RPBE//rev-vdW-DF2 gives Cu(cyclo[CH2CH2CHCHCH2CHCHCH])(hfac) adsorbed on Cu(111) (hfac: hexafluoroacetylacetonate) (remark: the same calculation in rev-vdW-DF2 missed its lab check; some starts fell apart, so it may be short-lived) a formation energy w.r.t. Cu(s) + CH<sub>4</sub>(g) + H<sub>2</sub>O(g) + HF(g) + H<sub>2</sub>(g) of 22.95 eV.
r2SCAN (VASP) predicts that Te substituting for Si at the I3-type (T2) stacking fault on the (0001) plane of silicon (P6<sub>3</sub>/mmc, hexagonal) (charge state 0) has a relaxation volume Ω<sub>rel</sub> in the bulk-like region distant from the fault of 12.5 Å3.
rev-vdW-DF2 gives a bilayer of α-In2Se3 (fourfold side up) on α-In2Se3 (fourfold side down) in AbBcA BaCcB stacking (at -2% biaxial strain, sites lettered from the bottom, anions in capitals) (remark: not checked against measurements; a layer's own planes slip at some shifts, so it may keep its form only by symmetry) an absolute VBM position (referenced to the vacuum above) of -5.098 eV and a conduction-band minimum (CBM) measured from the upper-surface vacuum level of -4.577 eV.
HISS gives absorbed moisture (a single H2O, molecular or as two -OH groups) in amorphous indium-gallium-zinc oxide with a metal atom ratio of 2:1:1 (at a site beside a void where it rests at charge 0 as two hydroxyls, with O bonded to Zn at 2.07 Å, In at 2.16 Å, In at 2.55 Å, and O bonded to Zn at 1.99 Å, In at 2.10 Å, Fermi level at the conduction band minimum, against water vapour) (remark: a learned potential made the glass; not checked against measurements, and a related check on crystals missed; without dispersion; one site in one model; includes a lasting rearrangement of the glass) a defect formation energy, q = 0 of -1.22 eV.
ωB97M-V//ωB97X-D3(BJ) gives loss of a neutral Mo atom on electron ionization of gaseous Mo(PH<sub>3</sub>) to leave PH<sub>3</sub>⁺ and 2 free electrons (remark: not checked against measurements; a species has a lower, rearranged form) a 0 K thermochemical limit for the reaction of 9.97 eV.
DFT (LDA) predicts that Mg/Nb co-substituted GaN in the layered hexagonal phase, kept flat, with cation-site fractions of 33.3% and 16.7%, respectively (fully relaxed, single Ga<sub>24</sub>Mg<sub>16</sub>Nb<sub>8</sub>N<sub>48</sub> SQS) (remark: not checked against measurements) has an a lattice parameter of 3.441 angstrom and a c lattice parameter of 4.402 angstrom.
B3LYP-D4/C-PCM with no outer waters predicts that aqueous-phase [Hg(C<sub>3</sub>H<sub>3</sub>O<sub>4</sub>)(OH)(H<sub>2</sub>O)<sub>2</sub>] (distorted seesaw, singlet, ligand bound by 1 carboxyl O, protonated at carboxyl O; ligand, in any protonation state: malonate) has a bond distance d(O–H) for the H with the most positive atomic charge of 0.977 angstrom, an E<sub>ZPE</sub> of 328.3 kJ mol⁻¹ and a co-ordination number of the mercury centre of 4.
CCSD(T)//ωB97X-D3(BJ) predicts that the gas-phase dissociative ionization e⁻ + AlMeI2 → AlMeI + I⁺ + 2 e⁻ (remark: not checked against measurements) has a 0 K thermochemical limit for the reaction of 13.77 eV.
LAK on r2SCAN geometries gives SiGe (space group F-43m) doped with Ga to 1.5×10²¹ cm⁻³ (6.25% substitution of Ge) (ordered alloy, periodically repeated neutral dopants, lattice constants fixed at the undoped r2SCAN values, no SOC) (remark: not checked against measurements) a Fermi level position below the VBM in a rigid-band model of the undoped host with the same number of holes of 0.442 eV and a rigid-band density of states at the Fermi level of the undoped host at the same hole concentration of 5.6e+21 per eV per cm³.
B3LYP-D4/C-PCM with no outer waters gives aqueous [Cu(S2O3)(H2O)3]⁻ (roughly seesaw, singlet, ligand bound by 1 S; ligand, in any protonation state: thiosulfate) a bond distance d(O–H) for the H with the most positive atomic charge of 0.971 angstrom, an E<sub>ZPE</sub> of 229.4 kJ mol⁻¹ and a co-ordination number of the copper centre of 4.
transition-state theory on optB88-vdW//r2SCAN+rVV10 gives the reaction O-H* + Hf(NEtMe)4 → O-Hf(NEtMe)3* + HNEtMe (Hf(NEtMe)4 = tetrakis(ethylmethylamido)hafnium) at a full inhibitor layer of trimethoxy(propyl)silane (bound by Si(nPr)(OMe)3 + H* → SiC5H13O2* + CH4O; 2.8 per nm²), less one molecule per cell, on amorphous SiO2 with 4.1 OH per nm² (1.45 nm² cell, gas at 10 Pa) (remark: not checked against measurements; crowded by its periodic images; from a constrained structure, not a true saddle; one patch of a glass that a learned potential made; the slab has a lower form; with estimated vibrations) a log10 of the net rate per site in s⁻¹ at 150 °C, ignoring competing reactions of 4.1, a log10 of the net rate per site in s⁻¹ at 250 °C, ignoring competing reactions of 4.0 and a log10 of the net rate per site in s⁻¹ at 350 °C, ignoring competing reactions of 2.9.
scalar-relativistic r2SCAN gives a free pair of neutral selenium and cadmium atoms (different orbitals for different spins, lowest state found) a ⟨S²⟩ value at R = 1.3 Å of 0.00, a ⟨S²⟩ value at R = 1.4 Å of 0.00, a ⟨S²⟩ value at R = 1.5 Å of 0.00, a ⟨S²⟩ value at R = 1.6 Å of 0.00, a ⟨S²⟩ value at R = 1.8 Å of 0.00 and a ⟨S²⟩ value at R = 2 Å of 0.00.
DFT-r2SCAN gives a freestanding (100) thin film (t = 0.8 nm) of aluminum (Fm-3m, cubic) (4-monolayer film, J ∥ [001], 300 K) (remark: not checked against measurements) a ballistic Landauer conductance per width of 16.1 G₀/nm, a ballistic conductance per unit cross-sectional area of 1.56 ×10¹⁵ S/m², a Sharvin conductance per unit area relative to the bulk value of 1.06 and a σ/σ<sub>bulk</sub> in the constant relaxation time approximation with τ = τ<sub>bulk</sub> of 1.01.
DFT-r2SCAN gives zinc blende AlN with Cr on 41.7% of the cation sites (stress-free, one quasi-random Al28Cr20N48 cell) (remark: not checked against measurements; an electronic state is unsure) an a lattice parameter of 4.417 angstrom.
r2SCAN+rVV10 gives a single Cu adatom on W(110) with Sn in a quarter of its top layer (remark: the added element's arrangement is assumed) a distance to the closest W atom at the energetically most favorable site of 2.54 angstrom, a vertical distance above the outermost atom of the clean surface, at the minimum-energy site of 1.21 angstrom, a Bader charge at the preferred adsorption site of -0.25 e and a magnitude of the adatom's Hirshfeld magnetic moment (spin only) at the lowest-energy site of 0.00 μ_B.
DFT (LDA) gives t-phase ZrO<sub>2</sub> (P42/nmc) with 18.8% Fe (cation-site basis) and 4.69% compensating O vacancies (O-site basis) (fully relaxed, single Zr<sub>26</sub>Fe<sub>6</sub>O<sub>61</sub> SQS) (remark: the same calculation in r2SCAN+rVV10 missed its lab check; the tetragonal cell is distorted, and is tetragonal only on average; an electronic state is unsure) a relative energy (polar Pca2_1 phase = 0) of -46.9 meV per formula unit.
LAK on r2SCAN geometries gives an O atom (bonded to 2 In, 1 Ga and 1 Zn at 1.99 to 2.23 Å) in amorphous In-Ga-Zn oxide (In:Ga:Zn = 4:1:1) (defect-free, quenched sample 4) (remark: such values missed their lab check; a learned potential made the glass) a ¹⁷O quadrupole coupling C_Q (eQV_zz/h) of 2.67 MHz.
LAK on r2SCAN geometries gives an O atom (bonded to 2 In and 1 Ga; 2.54 Å from the defect) at interstitial H (charge +1; as a hydroxyl; nearest metals In at 2.7 Å, In at 2.7 Å, Ga at 2.9 Å, In at 3.6 Å and Ga at 4.0 Å) in amorphous InGaZnO4 of low density (5.53 g/cm³) (remark: such values missed their lab check; a learned potential made the glass) a ¹⁷O quadrupole coupling C_Q (eQV_zz/h) of 4.03 MHz.
r2SCAN+rVV10 + harmonic transition-state theory on rescaled r2SCAN geometries and vibrations predicts that Ar migration by the interstitial mechanism in CuAl2 (I4/mcm) (in the fastest direction, along [001]) (remark: not checked against measurements; the small cell strains the interstitial, raising its energy; the small cell strains the saddle, raising its energy; one saddle of the network is mostly a move of host atoms, with an assumed prefactor; most of the impurity would be trapped at vacancies, so a measured diffusivity would be lower) has a common logarithm of the diffusion constant in m² s⁻¹ at 100 °C of -10.6, a common logarithm of the diffusion constant in m² s⁻¹ at 400 °C of -9.1, a common logarithm of the diffusion constant in m² s⁻¹ at 800 °C of -8.4, an Arrhenius activation energy E<sub>a</sub> of diffusion at 400 °C of 0.26 eV and a log10 of the diffusion pre-exponential factor D<sub>0</sub> (m²/s) at 400 °C of -7.1.
PBE0-D3(BJ) gives the gas-phase reaction GaH2Et → GaHEt + H a r(Ga-H), leaving ligand, reactant geometry of 1.562 angstrom, a total Wiberg-Mayer bond index to the leaving ligand of 0.93, a relaxed force constant of the breaking bond of 219 N/m, a Σq_Bader over the atoms of the leaving ligand, reactant state of -0.41 e and a ΔE<sub>elec</sub> for dissociation into unrelaxed fragments of 338 kJ mol⁻¹.
harmonic transition-state theory on optB88-vdW//rev-vdW-DF2 predicts that the step in which adsorbed NH<sub>3</sub> and adsorbed F react to give adsorbed NH<sub>2</sub> and adsorbed HF on Ir(111) (remark: the same calculation in rev-vdW-DF2 missed its lab check on barriers) has a log10 of the backward rate constant in site⁻¹ s⁻¹ at 300 °C and unit coverages of 8.9.
r2SCAN with semicore states gives an O atom (bonded to 4 In at 2.14 to 2.27 Å) in amorphous InGaO_x (In/Ga = 1/1) (sample 3, generated by quenching, no defect introduced) (remark: such values missed their lab check; a learned potential made the glass) a ¹⁷O quadrupole coupling C_Q (eQV_zz/h) of 2.02 MHz.
DFT-r2SCAN gives lithium tantalate (R3c, rhombohedral) (LiNbO<sub>3</sub> structure, under uniaxial tensile stress along [10-1-1]) a [-12-10] lateral strain at a longitudinal tensile strain of 10% of -1.7 % and a [-12-10] lateral strain at a longitudinal tensile strain of 12.5% of -1.6 %.
ωB97M-V//r2SCAN+rVV10 predicts that SiMe3(NH2) adsorbed on hydroxylated α-Al2O3(0001), with 15.3 bridging OH per nm² (coverage 0.73 per nm², intact) (remark: not checked against measurements) has an adsorption energy, defined as E(adsorbate/surface) − E(surface) − E(free adsorbate) of -0.71 eV.
PBEsol on r2SCAN+rVV10 geometries predicts that a self-supporting (010)-cut sheet of orthorhombic HfO<sub>2</sub> (polar space group Pmn2_1, No. 31) made up of 8 layers of cations (Miller indices referred to a 3.4 × 5.1 × 3.8 Å cell, clean surface) (remark: not checked against measurements; it may have no barrier to the lower form; only metastable) has an E<sub>surf</sub> (mean of both faces) of 0.94 J m⁻², an energy with respect to the bulk monoclinic (P21/c) phase of 305.0 meV per cation and an abs. face-to-face vacuum-level offset of 0.00 eV.
rev-vdW-DF2//r2SCAN+rVV10 predicts that the reaction [C6H4S]H* + RuO4 → [C6H4S]ORuO2(OH)* at a full inhibitor layer of benzenethiol (bound by PhSH + NH2* → C6H5S* + NH3; 3.4 per nm²) on a-Si<sub>3</sub>N<sub>4</sub> with an areal density of 4.3 per nm² for NH<sub>2</sub> and 4.3 per nm² for NH (cell footprint 1.16 nm²) (remark: not checked against measurements; its edge-sharing tetrahedra may be unusually reactive; one patch of a glass that a learned potential made; the slab has a lower form) has an E<sub>TS</sub> − E(separated reactants) of 0.40 eV, an activation energy E<sub>a</sub> referenced to the adsorbed state of 0.70 eV and a reaction energy from the separated reactants to the adsorbed products of -1.19 eV.
DFT-PBEsol gives rutile-phase TiO<sub>2</sub> containing 2 Y in place of Ti and 1 vacant O site per 8 formula units (Imm2 configuration, lowest in energy of those found, (110) film with biaxial strain η = +2%, axes in the ideal rutile setting, b ≥ a) (remark: the same calculation in r2SCAN+rVV10 missed its lab check; for one orientation of the dopants; r2SCAN+rVV10 missed a lab check of how strain shifts anatase's soft mode; undoped rutile TiO2 comes out much too soft) a frequency of the a-polarised soft phonon of 166 cm^-1, a soft-mode frequency (E ∥ b) of 166 cm^-1, a polar soft-mode frequency ω<sub>SM</sub> along c of 111 cm^-1, a relative contribution of the soft mode to the lattice dielectric constant along a of 0.78, a proportion of the ionic dielectric response along b arising from the soft phonon of 0.78 and a fraction of the c-axis ionic permittivity due to the soft mode of 0.33.
optB88-vdW//rev-vdW-DF2 gives the reaction MoCpN(CO)* → MoN(CO)* + (Cp)* on Mo(110) (remark: the same calculation in rev-vdW-DF2 missed its lab check; only an estimate, as no saddle converged) an intrinsic activation energy of the surface step, from the adsorbed reactant of 1.59 eV.
TASK gives H_i in the interfacial region of SiO<sub>2</sub> on Si(110) (5.2 Å deep in the amorphous SiO<sub>2</sub> measured from interface #2, number of bonds: 1 to O for charge +1 e, 1 to Si for charge -1 e) (remark: one site in one model; one charge is only metastable; a lower state of another sort isn't counted; its depth differs with its charge; the same calculation in HSE06 missed its lab check) a +1/0 CTL with respect to the VBM of Si of 1.52 eV.
r2SCAN ΔSCF on r2SCAN+rVV10 geometries gives a surface Al atom (bonded to 3 N and F; 1.8 Å below the adsorbate-free surface's top heavy atom) beside intact adsorbed HfCl4 on AlN(0001) with 0.75 F per top-layer Al atom (surface concentration Γ = 1.00 nm⁻²) (remark: its lab check passed, but had no case like this; the slab has an unscreened polarization field; a bond of the surface opens) a final-state (screening) contribution to the Al 2p3/2 binding energy shift from the substrate line of 0.28 eV.
LC-ωPBE-D3(BJ)/SMD//B3LYP-D4 gives the aqueous cleavage of the Zr-O bond of Zr(OH)3-OSi(OH)3 (a cluster model of a silicate of Zr) by water (hydrolysis in pure water, 3 additional explicit water molecules) (remark: this method missed its lab check; includes the metal's uptake of water; the metal may hold too few waters; forms with a further bridge, which can be much lower, were left out) a G<sub>rel</sub> of the reactant complex (RC) at 25 °C, with the infinitely separated reactants set to zero of -31.3 kJ mol⁻¹, a ΔG<sub>TS</sub> relative to the free reactants for Zr–O bond scission at 25 °C of 18.6 kJ mol⁻¹ and a ΔG(separated reactants → product complex) at 25 °C of -9.8 kJ mol⁻¹.
HSE06 on r2SCAN+rVV10 geometries predicts that Sc substituting for Hf at the 180° domain wall on (100) in ferroelectric orthorhombic (Pca2_1) Hf<sub>0.5</sub>Zr<sub>0.5</sub>O<sub>2</sub> (with the tetragonal pattern reversed and the polar layers in register, cations ordered in planes that alternate along c, charge -1, defect at (0, 0, 0) of the non-polar parent's cell, one defect per 51 Å² of wall, wall moving with oxygen crossing the cation plane) (remark: not checked against measurements; uncorrected for its images' field, which can attract the wall) has a migration barrier for the domain-wall step through the defect, easier direction of 0.031 eV, a barrier to the wall stepping through the defect in the less favourable direction of 0.192 eV, an overall migration barrier of the domain wall past the defect in the easier direction of 0.186 eV and an overall energy barrier for the domain wall to pass the defect, harder direction of 0.225 eV.